Computed values

Formula, Space group, Case, Theory, Remark, Result
Ca3MgO4, "Pmmm, no. 47", "Li-on-Mg substitution, 1 in 4", DFT (r2SCAN), "doubtful: the moment doesn't fit the electron count, so bands are partly filled on this k-mesh", net μ_spin per cell 0.776 Bohr magnetons; maximum site-projected spin moment 0.072 Bohr magnetons
Ga3Al4P6As, Cm, "neutral Al vacancy (site 1 of 4), 28-atom cell", PBEsol+D3, doubtful, net μ_spin per cell 1.062 Bohr magnetons